Calculated properties

At the harmonic transition-state theory on optB88-vdW//rev-vdW-DF2 level, the surface reaction CCHCH2CO_ads → CCHCHCO_ads + H_ads on single-crystal Ru(0001) (remark: the same calculation in rev-vdW-DF2 missed its lab check on barriers) shows a log10(k_1/s⁻¹), forward step, T = 200 °C of 9.8, a log10(k_1/s⁻¹), forward step, T = 300 °C of 10.3, a log10(k_1/s⁻¹), forward step, T = 400 °C of 10.7 and a common logarithm of the rate constant of the back reaction in s⁻¹ per site, at 300 °C and unit coverages of 6.5.